Li-Ho-In compound LiHoIn₂ (Cmcm) by r2SCAN → room-temperature resistivity 29 μΩ·cm